Computed values

InGaZnO$_4$ (amorphous, quench rate = 270 K/ps), O atom (of a hydroxyl; neighbours Ga at 1.85 Å (which has 4 O), Ga at 1.99 Å (5 O); H at 0.982 Å; 0.98 Å from the defect) at interstitial H (charge +1; as a hydroxyl; nearest metals Ga at 2.3 Å, Zn at 2.5 Å, Zn at 2.6 Å, Ga at 2.6 Å and Zn at 2.8 Å), spectral broadening 1 eV, measured ZnO peak used as the energy calibration standard | LAK with a full core hole on r2SCAN geometries (remark: such values missed their lab check; a learned potential made the glass; includes a lasting rearrangement of the glass) | O K-edge onset energy (σ = 0.25 Mb) 533.86 eV | center of gravity of the O K-edge absorption from 528 to 548 eV 539.99 eV | O K-edge XANES peak energy (peak 1 of 3) 536.2 eV | position of the 2nd of 3 oxygen K-edge absorption peaks 539.8 eV | E$_{peak}$ (O K-edge absorption, peak 3 of 3) 546.0 eV
triniobium aluminide (Nb$_3$Al) (space group Pm-3n), freestanding 1.24 nm thick membrane with (100) surface orientation, made, thickness: 9 atomic layers, termination: Al/Nb on each face, T = 300 K, J ∥ more conductive in-plane <100> axis | PBEsol on rescaled r2SCAN geometries (remark: not checked against measurements; functionals differ widely on its moments) | width-normalized ballistic conductance at ΔE$_F$ = -0.2 eV 8.35 G₀/nm | width-normalized ballistic conductance at ΔE$_F$ = -0.1 eV 9.00 G₀/nm | width-normalized ballistic conductance at ΔE$_F$ = +0.1 eV 8.75 G₀/nm | width-normalized ballistic conductance at ΔE$_F$ = +0.2 eV 9.31 G₀/nm
monoclinic zirconium dioxide, Mn$_\text{Zr}$ center, charge 0, spin 3/2, about C1 symmetry, nucleus: Zr with 7 O at 2.04 to 2.26 Å, 3.12 Å from the atom with the most spin | r2SCAN on HSE06 geometries (remark: not checked against measurements) | C$_Q$(⁹¹Zr) -19.9 MHz
(Ga, V):HfO$_2$, antipolar orthorhombic Pbca, Ga/(all cations) = 9.38%, V/(all cations) = 9.38%, zero stress, one Hf$_{26}$Ga$_3$V$_3$O$_{64}$ special quasirandom structure (SQS) | r²SCAN (remark: not checked against measurements) | min(a$_{pc}$, b$_{pc}$, c$_{pc}$) 4.958 Å | intermediate pseudo-cubic cell parameter 5.031 Å | length of the longest pseudocubic cell edge 5.192 Å
one Br atom on freestanding h-BN monolayer with a 4-atom nanopore (one N and its 3 nearest neighbours missing) | RPBE-D3(0) on r2SCAN+rVV10 geometries (remark: r2SCAN+rVV10 missed the one such barrier measured; bonds of the sheet break open; the top is no saddle, but the path's highest minimum; partly strain, at r2SCAN+rVV10's lattice constant) | transition-state energy for permeation relative to the free atom -0.78 eV | energy at the penetration saddle point, ½ Br$_2$ reference 0.34 eV | saddle-point energy for passage through the sheet, relative to the pristine-sheet adatom -0.30 eV
ordered Hf$_{0.5}$Zr$_{0.5}$O$_2$ (space group Pc), Y$_\text{Zr}$–F$_\text{O}$ center, polar orthorhombic phase, Hf and Zr in alternate (001) planes, charge +1, spin 1/2, on the O site with 1 Hf and 2 Zr at a mean 2.11 Å, about C1 symmetry, nucleus: O with 2 Hf at 2.12 to 2.17 Å, 1 Y at 2.37 Å and 1 O at 2.39 Å, with the most spin | HSE06 (remark: a lower, rearranged state exists) | ¹⁷O principal hyperfine coupling constant (smallest in magnitude) 52.8 MHz | oxygen-17 hyperfine interaction tensor eigenvalue with the middle absolute value 54.1 MHz | ¹⁷O principal hyperfine coupling constant (largest in magnitude) -259 MHz | core-polarization contribution to the ¹⁷O isotropic hyperfine coupling constant 89.1 MHz
an SnS-type monolayer of PbSnTe2 (Sn and Te above, Pb and Te below), lowest form kept from a search in a 2×2 cell, on the polar form's lattice, space group Pm | r2SCAN+rVV10 (remark: not checked against measurements; only roughly relaxed, and may have returned to the polar or another known form) | total-energy difference E − E(polar) 0.00 meV per 4-atom cell | absolute potential difference between the vacua on its two sides 0.35 V | distance between the top and bottom atomic planes 3.15 Å
gas-phase dissociative ionization e⁻ + RuCpH(CO) → RuCpH⁺ + CO + 2 e⁻ | CCSD(T)//ωB97X-D3(BJ) (remark: not checked against measurements; some of this molecule's thresholds have a large triples correction) | thermodynamic threshold energy at 0 K 9.31 eV
β-Si3N4 (space group P63/m), C on N's site, 2c (on the threefold axis) N site, charge +1, C relaxed off the site, no free-carrier scattering, 1e20 defects/cm³ | PBEsol (partly with r2SCAN force constants) + T-matrix and Boltzmann transport (remark: the same calculation in r2SCAN missed its lab check on dopants that give free carriers; the defect's scattering is probably a little low; this method makes the pure crystal's conductivity far too high) | mean phonon-defect scattering rate τ⁻¹ at a frequency of 2 THz 0.44 ns⁻¹ | mean phonon-defect scattering rate τ⁻¹ at a frequency of 3 THz 3.5 ns⁻¹ | mean phonon-defect scattering rate τ⁻¹ at a frequency of 4 THz 5.3 ns⁻¹ | mean phonon-defect scattering rate τ⁻¹ at a frequency of 6 THz 45 ns⁻¹ | mean phonon-defect scattering rate τ⁻¹ at a frequency of 8 THz 93 ns⁻¹ | mean phonon-defect scattering rate τ⁻¹ at a frequency of 12 THz 100 ns⁻¹
gaseous WHF2, name: difluorohydridotungsten | binary-encounter-Bethe (BEB) theory on G0W0 levels//ωB97X-D3(BJ) (remark: not checked against measurements; a ground state's spin is unsure) | electron-impact ionisation rate coefficient for Maxwellian electrons at kT = 2 eV 2.7e-16 m³/s | electron-impact ionisation rate coefficient for Maxwellian electrons at kT = 3 eV 1.9e-15 m³/s | electron-impact ionisation rate coefficient for Maxwellian electrons at kT = 5 eV 1.1e-14 m³/s | electron-impact ionisation rate coefficient for Maxwellian electrons at kT = 10 eV 5.5e-14 m³/s
an O vacancy with added H near the interface of Hf0.5Zr0.5O2/SiO2 on Si(001), 0.1 Å into the amorphous Hf0.5Zr0.5O2 from interface 2, the first interface of SiO2 with Hf0.5Zr0.5O2 | HSE06 (remark: one site in one model; the passivant doesn't stay bonded at the defect; includes a wider rearrangement of the stack; its depth differs with its charge; not checked against measurements) | hydrogen binding energy (positive when bound, relative to the free atom) for a charge-conserving reaction at q = 0 1.56 eV | hydrogen binding energy (positive when bound, relative to the free atom) for a charge-conserving reaction at q = -1 1.69 eV
amorphous mixed oxide of indium, gallium and zinc in the atomic proportions 3:1:2, O atom (bonded to 2 In and 2 Zn; 2.72 Å from the defect) at an O vacancy with one H 3.6 Å away (charge -1; as H on metal; the missing O was bonded to 3 In and 1 Ga; the metals nearest to the vacant site are Zn at 1.5 Å, Ga at 1.6 Å, In at 2.5 Å, Zn at 2.8 Å and Zn at 3.5 Å) | LAK on r2SCAN geometries (remark: such values missed their lab check; a learned potential made the glass; it may ionize in a larger cell; metals trap two of the electrons, and in HSE06 such forms are almost never as stable as charge +1) | NQCC C_Q for ¹⁷O 1.31 MHz
amorphous In-Ga oxide (In:Ga = 3:1), In atom (bonded to 6 O; 3.84 Å from the defect) at interstitial H (charge +1; as a hydroxyl; nearest metals Ga at 2.5 Å, In at 2.6 Å, In at 2.9 Å, In at 3.0 Å and In at 3.1 Å) | HSE06 on r2SCAN geometries (remark: such values missed their lab check, which had only other elements; a learned potential made the glass) | ¹¹⁵In nuclear quadrupole coupling constant (C_Q) 241 MHz
α-quartz SiO2 (space group P3221), S on O's site next to Zr on Si's site, net spin 1 μB at charge -1 and 0 μB at charge -2 | HSE06 (remark: it has rearranged away from the named sites; a lower electronic state was found; one vibration describes it poorly; such barriers missed their lab check, and real ones can be far lower) | classical electron trapping barrier from configuration-coordinate potential energy curves, defect charge -1 before capture 0.52 eV | nonradiative electron capture barrier in the Marcus approximation, charge state -1 before capture 0.25 eV
substitutional Ti_Si near the interface of Si$_4$O$_5$N$_2$ with an Si(001) substrate, interface 2, depth 1.5 Å into a-Si$_4$O$_5$N$_2$, CN(N) = 1, CN(O) = 3 | HSE06 (remark: one site in one model; one charge is only metastable; this method missed its lab check) | 0/-1 CTL with respect to the VBM of Si 1.92 eV | energy from the 0/-1 defect level up to the conduction band minimum of silicon -0.79 eV | 0/-1 trap level above the valence band edge of amorphous Si$_4$O$_5$N$_2$ 4.18 eV | separation between the amorphous Si$_4$O$_5$N$_2$ conduction-band edge and the 0/-1 trap level, E$_C$ − E$_t$ 1.83 eV
bare RuAl(110) surface, ordered monolayer of the phosphonic acid C4H11O3P (R-PO(OH)2 → RPO3* + H2, R = butyl) | rev-vdW-DF2 (remark: not checked against measurements; r2SCAN+rVV10's magnetism here may be an artefact; a small difference, which magnifies errors; at one density or more, the molecules pull a cation off the surface, and may etch it) | incremental reaction energy per added molecule (3.19 → 3.99 nm⁻², negative if exothermic) 0.6 eV
titanium disilicide (TiSi$_2$) (space group Fddd), solute Ir atoms, chemical potentials bounded by the elemental phases or spontaneous vacancy formation, competing compounds not considered | optB86b-vdW on r2SCAN geometries (remark: not checked against measurements) | Q$_{int}$ (equilibrium, Ti-rich, from the most stable site) 2.73 eV | Q$_{int}$ (equilibrium, Si-rich, from the most stable site) 3.74 eV
sapphire (aluminum oxide), Zr$_\text{Al}$–Mg$_\text{Al}$ center, charge +1, spin 1/2, about C1 symmetry, nucleus: O with 3 Al at 1.84 to 2.02 Å and 1 Mg at 2.37 Å, with the most spin | PBEsol on HSE06 geometries | isotropic part of the ¹⁷O hyperfine tensor -25.9 MHz | A$_{dip}$(¹⁷O) (A∥ = A$_{iso}$ + 2A_dip) -67.8 MHz | ¹⁷O quadrupolar coupling constant C$_Q$ -6.49 MHz | N↑ − N↓ in the atom's Voronoi cell 0.436 electrons
sinoite (disilicon dinitride oxide), Sc$_\text{Si}$ center, charge 0, spin 1/2, about C1 symmetry, nucleus: Sc with 1 O at 1.87 Å and 4 N at 1.98 to 2.86 Å, part of the defect, 2.19 Å from the atom with the most spin | HSE06 (remark: not checked against measurements) | ⁴⁵Sc quadrupolar coupling constant C$_Q$ -53.3 MHz | EFG asymmetry (V$_{xx}$ − V$_{yy}$)/V$_{zz}$ 0.74
(100) LiF, ligand transfer F* + SiBr4 → Br* + SiFBr3, which hands Br to a top Li atom (originally bonded to 5 F), surface area of 1.18 nm² per cell | ωB97M-V//r2SCAN+rVV10 (remark: r2SCAN+rVV10 missed its lab check on barriers; the saddle may be that of another motion) | barrier height measured from the adsorbed state 0.90 eV | E$_{TS}$ − E$_{separated}$ reactants 0.46 eV | E$_a$,rev (from the adsorbed products) 1.21 eV | overall barrier including desorption (largest rise from any state to a later one) 0.90 eV
amorphous In-Zn oxide (In:Zn = 1:5), O atom (of a hydroxyl; neighbours Zn at 1.92 Å (which has 4 O), Zn at 1.93 Å (3 O); H at 0.994 Å; 0.99 Å from the defect) at interstitial H (charge -1; as a hydroxyl; nearest metals Zn at 2.5 Å, Zn at 2.5 Å, Zn at 2.5 Å, Zn at 2.6 Å and Zn at 3.1 Å) | r²SCAN (remark: not checked against measurements; a learned potential made the glass; it may ionize in a larger cell; metals trap two of the electrons, and in HSE06 such forms are almost never as stable as charge +1; without the cell's charged background, about 0.2 eV higher per unit of positive charge; with the core hole its sign may differ) | O 1s BE shift (initial state only) vs. mean O BE of the defect-free film -0.41 eV | O 1s binding energy shift without final-state effects, relative to the same atom in the absence of the defect -0.71 eV
indium zinc oxide (amorphous, 1 In per 2 Zn), O atom (neighbours Zn at 1.92 Å (which has 4 O), Zn at 1.97 Å (4 O), Zn at 1.99 Å (4 O), In at 2.22 Å (6 O); 3.55 Å from the defect) at an O vacancy (charge 0; the missing O was bonded to 4 Zn; nearest metals Zn at 1.6 Å, Zn at 1.7 Å, Zn at 1.8 Å, Zn at 2.4 Å and Zn at 3.4 Å) | r2SCAN ΔSCF (remark: not checked against measurements; a learned potential made the glass) | E$_B$(O 1s) − ⟨E$_B$(O 1s, defect-free film)⟩ 0.16 eV
baddeleyite-type hafnia, Cu$_\text{i}$–Mg$_\text{Hf}$ center, defect charge of -1 | r²SCAN | mean QTAIM charge q(O) of 2 atoms 1.8 Å from the centre of the defect -1.33 e | Q_O (Bader, single atom at r = 1.9 Å from the defect centre) -1.36 e | Q_O (Bader, single atom at r = 2.5 Å from the defect centre) -1.34 e | mean QTAIM charge q(O) of 2 atoms 2.8 Å from the centre of the defect -1.36 e | Q_O (Bader, single atom at r = 3.0 Å from the defect centre) -1.31 e | net Bader charge of one oxygen atom located 3.1 Å from the center of the defect, for the lower-valued of 2 kinds of site there -1.40 e
Ir(CH$_2$CHCH$_2$)(CO)$_3$* → Ir(CH$_2$CHCH)(CO)$_3$* + H* on Ir(111) precovered with 7.4 O/nm², in-plane cell area 1.61 nm² | harmonic transition-state theory on r2SCAN+rVV10//rev-vdW-DF2 (remark: the same calculation in rev-vdW-DF2 missed its lab check on clean surfaces' barriers; the barrier may be far too high, as the path may not begin at the reactant's lowest pose; may be too fast, as any rise to the separated fragments isn't counted) | log₁₀ of the reaction probability per gas-surface collision at 300 °C, without blocking by the layer 0.0
reactant complex of the gas-phase ligand exchange Cu(dmap)2 + SiH2Cl2 → CuH(dmap) + SiHCl2OCH(CH2N(CH3)2)(CH3), doublet; dmap: 1-dimethylamino-2-propoxide | ωB97X-D3(BJ) | r(Si–O) for the bond made in the reaction 1.88 Å | Mayer bond order for the silicon–oxygen bond established in the course of the reaction 0.59
I elimination from adsorbed SiBr$_2$I$_2$ to adsorbed SiBr$_2$I on Si-terminated ZrSi$_2$(021) (lattice axes c < a < b) | rev-vdW-DF2 | d$_{TS}$(Si-I), breaking bond 2.82 Å | rigid-slab imaginary frequency at the first-order saddle point, given as a positive number 14 cm^-1 | net QTAIM charge on the adsorbate in the transition state -0.39 e | ZPE correction to E$_a$,fwd -0.01 eV
reaction Mo(CH2CHCH2)Cp(CO)2* → Mo(CH2CCH2)Cp(CO)2* + H* on Mo(111) | rev-vdW-DF2 (remark: the barrier may be far too high, as the path may not begin at the reactant's lowest pose) | d$_{TS}$(C-H), breaking bond 1.63 Å | rigid-slab imaginary frequency at the first-order saddle point, given as a positive number 553 cm^-1 | net QTAIM charge on the adsorbate in the transition state -2.85 e | ZPE correction to E$_a$,fwd -0.13 eV
h-boron nitride (space group P6$_3$/mmc), v$_\text{B}$–O$_\text{N}$ center, q=-2, site symmetry C2, expt. lattice | r²SCAN | ⟨d(O–B)⟩ over 2 B neighbors of the defect O 1.375 Å | total magnetic moment (spin contribution) 0 μ_B
In adatom at a close-packed Ta(110) step | transition-state theory on PBEsol (remark: the same calculation in r2SCAN+rVV10 missed its lab check on barriers) | jump rate per path parallel to the step at its foot, 25 °C 1.3e+08 s⁻¹ | jump rate per path parallel to the step at its foot, 100 °C 8.7e+08 s⁻¹ | jump rate per path parallel to the step at its foot, 250 °C 7.7e+09 s⁻¹ | jump rate per path parallel to the step at its foot, 400 °C 2.6e+10 s⁻¹
amorphous mixed oxide of indium, gallium and zinc in the atomic proportions 5:1:6, O atom (bonded to 2 In, 1 Ga and 1 Zn at 1.86 to 2.35 Å), defect-free, melt-quenched sample 5 | LAK on r2SCAN geometries (remark: such values missed their lab check; a learned potential made the glass) | NQCC C_Q for ¹⁷O 2.58 MHz
4H-silicon carbide, interstitial hydrogen complexed with a substitutional vanadium impurity at the silicon site, 4H stacking, defect charge -1, approximate C3v local symmetry | r²SCAN | H–V bond length at the defect 1.670 Å | total magnetic moment (spin contribution) 1 μ_B
amorphous In-Ga oxide (In:Ga = 1:1), O atom (bonded to 2 In and 1 Ga; 3.85 Å from the defect) at an O vacancy holding one H (charge +1; as H on metal; the missing O was bonded to 3 In and 1 Ga; nearest metals Ga at 1.9 Å, In at 2.3 Å, In at 2.6 Å, In at 2.7 Å and Ga at 3.6 Å) | LAK on r2SCAN geometries (remark: such values missed their lab check; a learned potential made the glass) | NQCC C_Q for ¹⁷O 5.31 MHz